Simulation summary

PET-MAD, harmonic, on a structure that the potential relaxed and DFT didn't run on YAg3Zn2 in P6/mmm, element: Y finished: lowest Γ-point optical phonon frequency from a machine-learned potential (negative if imaginary) = 15 cm-1, ML-potential frequency of the top Gamma-point phonon excluding the LO shift = 224 cm-1, lowest cell-doubling zone-boundary phonon frequency (MLIP, imaginary modes shown as negative) = -33 cm-1, most negative phonon frequency (MLIP, 0 if no imaginary modes) = -33 cm-1, MLIP maximum phonon frequency = 248 cm-1
a learned potential, harmonic, on a structure that the potential relaxed and DFT didn't run on Sc2SnSe4 in Pnma finished: lowest Γ-point optical phonon frequency from a machine-learned potential (negative if imaginary) = 22 cm-1, ML-potential frequency of the top Gamma-point phonon excluding the LO shift = 302 cm-1, lowest cell-doubling zone-boundary phonon frequency (MLIP, imaginary modes shown as negative) = 20 cm-1, most negative phonon frequency (MLIP, 0 if no imaginary modes) = 0 cm-1, MLIP maximum phonon frequency = 316 cm-1, first moment of the normalised phonon DOS from a machine-learned potential = 147 cm-1
a learned potential, harmonic, on a structure that the potential relaxed and DFT didn't run on HfRuSn in P-62m, element: Sn finished: lowest Γ-point optical phonon frequency from a machine-learned potential (negative if imaginary) = 84 cm-1, ML-potential frequency of the top Gamma-point phonon excluding the LO shift = 229 cm-1, lowest cell-doubling zone-boundary phonon frequency (MLIP, imaginary modes shown as negative) = 56 cm-1, most negative phonon frequency (MLIP, 0 if no imaginary modes) = 0 cm-1, MLIP maximum phonon frequency = 239 cm-1, first moment of the normalised phonon DOS from a machine-learned potential = 145 cm-1
a learned potential, harmonic, on a structure that the potential relaxed and DFT didn't run on Na2LiBeF5 in P4/nmm, element: Li finished: lowest Γ-point optical phonon frequency from a machine-learned potential (negative if imaginary) = 89 cm-1, ML-potential frequency of the top Gamma-point phonon excluding the LO shift = 871 cm-1, lowest cell-doubling zone-boundary phonon frequency (MLIP, imaginary modes shown as negative) = 53 cm-1, most negative phonon frequency (MLIP, 0 if no imaginary modes) = 0 cm-1, MLIP maximum phonon frequency = 949 cm-1, first moment of the normalised phonon DOS from a machine-learned potential = 330 cm-1
a learned potential, harmonic, on a structure that the potential relaxed and DFT didn't run on Gd2OsIrH4 in Amm2, element: H finished: lowest Γ-point optical phonon frequency from a machine-learned potential (negative if imaginary) = 99 cm-1, ML-potential frequency of the top Gamma-point phonon excluding the LO shift = 1755 cm-1, lowest cell-doubling zone-boundary phonon frequency (MLIP, imaginary modes shown as negative) = 50 cm-1, most negative phonon frequency (MLIP, 0 if no imaginary modes) = 0 cm-1, MLIP maximum phonon frequency = 1766 cm-1, first moment of the normalised phonon DOS from a machine-learned potential = 642 cm-1
a learned potential, harmonic, on a structure that the potential relaxed and DFT didn't run on Sr4SnW2O12 in R-3 finished: lowest Γ-point optical phonon frequency from a machine-learned potential (negative if imaginary) = 74 cm-1, ML-potential frequency of the top Gamma-point phonon excluding the LO shift = 884 cm-1, lowest cell-doubling zone-boundary phonon frequency (MLIP, imaginary modes shown as negative) = 25 cm-1, most negative phonon frequency (MLIP, 0 if no imaginary modes) = 0 cm-1, MLIP maximum phonon frequency = 885 cm-1, first moment of the normalised phonon DOS from a machine-learned potential = 335 cm-1
a learned potential, harmonic, on a structure that the potential relaxed and DFT didn't run on Ni2H3AsO6 in Cm finished: lowest Γ-point optical phonon frequency from a machine-learned potential (negative if imaginary) = 167 cm-1, ML-potential frequency of the top Gamma-point phonon excluding the LO shift = 2797 cm-1, lowest cell-doubling zone-boundary phonon frequency (MLIP, imaginary modes shown as negative) = 41 cm-1, most negative phonon frequency (MLIP, 0 if no imaginary modes) = 0 cm-1, MLIP maximum phonon frequency = 3077 cm-1, first moment of the normalised phonon DOS from a machine-learned potential = 725 cm-1
a learned potential, harmonic, on a structure that the potential relaxed and DFT didn't run on K2LiCoF6 in P-3m1 finished: lowest Γ-point optical phonon frequency from a machine-learned potential (negative if imaginary) = 47 cm-1, ML-potential frequency of the top Gamma-point phonon excluding the LO shift = 659 cm-1, lowest cell-doubling zone-boundary phonon frequency (MLIP, imaginary modes shown as negative) = -20 cm-1, most negative phonon frequency (MLIP, 0 if no imaginary modes) = -20 cm-1, MLIP maximum phonon frequency = 661 cm-1
a learned potential, harmonic, on a structure that the potential relaxed and DFT didn't run on Ga4SnTeSe3 in Pnma finished: lowest Γ-point optical phonon frequency from a machine-learned potential (negative if imaginary) = 43 cm-1, ML-potential frequency of the top Gamma-point phonon excluding the LO shift = 270 cm-1, lowest cell-doubling zone-boundary phonon frequency (MLIP, imaginary modes shown as negative) = 26 cm-1, most negative phonon frequency (MLIP, 0 if no imaginary modes) = 0 cm-1, MLIP maximum phonon frequency = 271 cm-1, first moment of the normalised phonon DOS from a machine-learned potential = 152 cm-1
PET-MAD, harmonic, on a structure that the potential relaxed and DFT didn't run on Na2MgP2O7 in P-421m, element: Na finished: lowest Γ-point optical phonon frequency from a machine-learned potential (negative if imaginary) = 29 cm-1, ML-potential frequency of the top Gamma-point phonon excluding the LO shift = 1171 cm-1, lowest cell-doubling zone-boundary phonon frequency (MLIP, imaginary modes shown as negative) = -31 cm-1, most negative phonon frequency (MLIP, 0 if no imaginary modes) = -31 cm-1, MLIP maximum phonon frequency = 1220 cm-1
a learned potential, harmonic, on a structure that the potential relaxed and DFT didn't run on Y3Cu3Sb4 in I-43d, element: Sb finished: lowest Γ-point optical phonon frequency from a machine-learned potential (negative if imaginary) = 82 cm-1, ML-potential frequency of the top Gamma-point phonon excluding the LO shift = 219 cm-1, lowest cell-doubling zone-boundary phonon frequency (MLIP, imaginary modes shown as negative) = 61 cm-1, most negative phonon frequency (MLIP, 0 if no imaginary modes) = 0 cm-1, MLIP maximum phonon frequency = 223 cm-1, first moment of the normalised phonon DOS from a machine-learned potential = 140 cm-1
a learned potential, harmonic, on a structure that the potential relaxed and DFT didn't run on CsBaAu4 in P6/mmm, element: Au finished: lowest Γ-point optical phonon frequency from a machine-learned potential (negative if imaginary) = 42 cm-1, ML-potential frequency of the top Gamma-point phonon excluding the LO shift = 115 cm-1, lowest cell-doubling zone-boundary phonon frequency (MLIP, imaginary modes shown as negative) = 19 cm-1, most negative phonon frequency (MLIP, 0 if no imaginary modes) = 0 cm-1, MLIP maximum phonon frequency = 124 cm-1, first moment of the normalised phonon DOS from a machine-learned potential = 72 cm-1